Simulation summary

## melt-quenched amorphous InSbTeSe (atomic ratio In:Sb:Te:Se = 11:57:18:14)
r2SCAN+rVV10 results
remark: a learned potential made the glass; this method failed its lab check; its conductivities tend to be low
Allen-Feldman thermal conductivity (600 K): 0.186 W/(m K)

## melt-quenched amorphous GeSiAsSe (atomic ratio Ge:Si:As:Se = 11:10:17:62)
r2SCAN+rVV10 results
remark: a learned potential made the glass; this method failed its lab check; its conductivities tend to be low
Allen-Feldman thermal conductivity (100 K): 0.124 W/(m K)
Allen-Feldman thermal conductivity (150 K): 0.132 W/(m K)
Allen-Feldman thermal conductivity (200 K): 0.136 W/(m K)
Allen-Feldman thermal conductivity (250 K): 0.138 W/(m K)
Allen-Feldman thermal conductivity (400 K): 0.140 W/(m K)
Allen-Feldman thermal conductivity (500 K): 0.141 W/(m K)

## amorphous Ta33Nb30Ti25Ga12 oxide
r2SCAN+rVV10 results
remark: a learned potential made the glass; this method failed its lab check; its conductivities tend to be low
Allen-Feldman thermal conductivity (100 K): 0.375 W/(m K)
Allen-Feldman thermal conductivity (150 K): 0.512 W/(m K)
Allen-Feldman thermal conductivity (200 K): 0.611 W/(m K)
Allen-Feldman thermal conductivity (250 K): 0.685 W/(m K)
Allen-Feldman thermal conductivity (400 K): 0.811 W/(m K)
Allen-Feldman thermal conductivity (500 K): 0.853 W/(m K)

## melt-quenched amorphous SiN0.075 (mass density 2.479 g cm⁻³)
r2SCAN+rVV10 results
remark: a learned potential made the glass; this method failed its lab check; its conductivities tend to be low
Allen-Feldman thermal conductivity (100 K): 0.456 W/(m K)
Allen-Feldman thermal conductivity (150 K): 0.607 W/(m K)
Allen-Feldman thermal conductivity (200 K): 0.695 W/(m K)
Allen-Feldman thermal conductivity (250 K): 0.747 W/(m K)
Allen-Feldman thermal conductivity (400 K): 0.816 W/(m K)
Allen-Feldman thermal conductivity (500 K): 0.835 W/(m K)

## amorphous Sb36Ge30Te34
r2SCAN+rVV10 results
remark: a learned potential made the glass; this method failed its lab check; its conductivities tend to be low
Allen-Feldman thermal conductivity (100 K): 0.147 W/(m K)
Allen-Feldman thermal conductivity (150 K): 0.153 W/(m K)
Allen-Feldman thermal conductivity (200 K): 0.155 W/(m K)
Allen-Feldman thermal conductivity (250 K): 0.156 W/(m K)
Allen-Feldman thermal conductivity (400 K): 0.158 W/(m K)
Allen-Feldman thermal conductivity (500 K): 0.158 W/(m K)

## melt-quenched amorphous GaGeSe (atomic ratio Ga:Ge:Se = 26:20:54)
r2SCAN+rVV10 results
remark: a learned potential made the glass; this method failed its lab check; its conductivities tend to be low
Allen-Feldman thermal conductivity (100 K): 0.195 W/(m K)
Allen-Feldman thermal conductivity (150 K): 0.214 W/(m K)
Allen-Feldman thermal conductivity (200 K): 0.222 W/(m K)
Allen-Feldman thermal conductivity (250 K): 0.226 W/(m K)
Allen-Feldman thermal conductivity (400 K): 0.231 W/(m K)
Allen-Feldman thermal conductivity (500 K): 0.232 W/(m K)

## amorphous Ta36Bi14Te50 oxide
r2SCAN+rVV10 results
remark: a learned potential made the glass; this method failed its lab check; its conductivities tend to be low
Allen-Feldman thermal conductivity (100 K): 0.306 W/(m K)
Allen-Feldman thermal conductivity (150 K): 0.405 W/(m K)
Allen-Feldman thermal conductivity (200 K): 0.476 W/(m K)
Allen-Feldman thermal conductivity (250 K): 0.528 W/(m K)
Allen-Feldman thermal conductivity (400 K): 0.614 W/(m K)
Allen-Feldman thermal conductivity (500 K): 0.641 W/(m K)

## melt-quenched amorphous Mg–Al–B–Si–O (19 at.% Mg, 14.7 at.% Al, 6 at.% B, 3.4 at.% Si and 56.9 at.% O)
r2SCAN+rVV10 results
remark: a learned potential made the glass; this method failed its lab check; its conductivities tend to be low
Allen-Feldman thermal conductivity (100 K): 0.547 W/(m K)
Allen-Feldman thermal conductivity (150 K): 0.826 W/(m K)
Allen-Feldman thermal conductivity (200 K): 1.02 W/(m K)
Allen-Feldman thermal conductivity (250 K): 1.16 W/(m K)
Allen-Feldman thermal conductivity (400 K): 1.37 W/(m K)
Allen-Feldman thermal conductivity (500 K): 1.44 W/(m K)

## melt-quenched amorphous BC:H (10 at.% B, 76 at.% C and 14 at.% H, mass density 1.926 g cm⁻³)
r2SCAN+rVV10 results
remark: a learned potential made the glass; this method failed its lab check; its conductivities tend to be low
Allen-Feldman thermal conductivity (100 K): 0.431 W/(m K)
Allen-Feldman thermal conductivity (150 K): 0.751 W/(m K)
Allen-Feldman thermal conductivity (200 K): 1.06 W/(m K)
Allen-Feldman thermal conductivity (250 K): 1.33 W/(m K)
Allen-Feldman thermal conductivity (400 K): 1.92 W/(m K)
Allen-Feldman thermal conductivity (500 K): 2.15 W/(m K)

## melt-quenched amorphous GeSbSe (atomic ratio Ge:Sb:Se = 12:19:69)
r2SCAN+rVV10 results
remark: a learned potential made the glass; this method failed its lab check; its conductivities tend to be low
Allen-Feldman thermal conductivity (100 K): 0.133 W/(m K)
Allen-Feldman thermal conductivity (150 K): 0.140 W/(m K)
Allen-Feldman thermal conductivity (200 K): 0.143 W/(m K)
Allen-Feldman thermal conductivity (250 K): 0.145 W/(m K)
Allen-Feldman thermal conductivity (400 K): 0.146 W/(m K)
Allen-Feldman thermal conductivity (500 K): 0.147 W/(m K)

## melt-quenched amorphous Ti–Bi–Si–O (28.7 at.% Ti, 2.7 at.% Bi, 2.4 at.% Si and 66.2 at.% O)
r2SCAN+rVV10 results
remark: a learned potential made the glass; this method failed its lab check; its conductivities tend to be low
Allen-Feldman thermal conductivity (600 K): 1.27 W/(m K)

## amorphous C51H20Si16N13 at 2.572 g/cm³
r2SCAN+rVV10 results
remark: a learned potential made the glass; the alloy has partly unmixed; this method failed its lab check; its conductivities tend to be low
Allen-Feldman thermal conductivity (100 K): 0.435 W/(m K)
Allen-Feldman thermal conductivity (150 K): 0.720 W/(m K)
Allen-Feldman thermal conductivity (200 K): 0.954 W/(m K)
Allen-Feldman thermal conductivity (250 K): 1.14 W/(m K)
Allen-Feldman thermal conductivity (400 K): 1.47 W/(m K)
Allen-Feldman thermal conductivity (500 K): 1.60 W/(m K)

## amorphous Zn54Mg27Al19 oxide
r2SCAN+rVV10 results
remark: a learned potential made the glass; this method failed its lab check; its conductivities tend to be low
Allen-Feldman thermal conductivity (100 K): 0.464 W/(m K)
Allen-Feldman thermal conductivity (150 K): 0.635 W/(m K)
Allen-Feldman thermal conductivity (200 K): 0.754 W/(m K)
Allen-Feldman thermal conductivity (250 K): 0.836 W/(m K)
Allen-Feldman thermal conductivity (400 K): 0.963 W/(m K)
Allen-Feldman thermal conductivity (500 K): 1.00 W/(m K)

## melt-quenched amorphous GeAsPSe (atomic ratio Ge:As:P:Se = 16:18:7:59)
r2SCAN+rVV10 results
remark: a learned potential made the glass; this method failed its lab check; its conductivities tend to be low
Allen-Feldman thermal conductivity (600 K): 0.148 W/(m K)

## melt-quenched amorphous Al–Si–O–N (28.4 at.% Al, 12.8 at.% Si, 40 at.% O and 18.8 at.% N)
r2SCAN+rVV10 results
remark: a learned potential made the glass; this method failed its lab check; its conductivities tend to be low
Allen-Feldman thermal conductivity (100 K): 0.517 W/(m K)
Allen-Feldman thermal conductivity (150 K): 0.823 W/(m K)
Allen-Feldman thermal conductivity (200 K): 1.06 W/(m K)
Allen-Feldman thermal conductivity (250 K): 1.23 W/(m K)
Allen-Feldman thermal conductivity (400 K): 1.53 W/(m K)
Allen-Feldman thermal conductivity (500 K): 1.63 W/(m K)

## melt-quenched amorphous SiN0.613 (mass density 2.821 g cm⁻³)
r2SCAN+rVV10 results
remark: a learned potential made the glass; this method failed its lab check; its conductivities tend to be low
Allen-Feldman thermal conductivity (600 K): 1.17 W/(m K)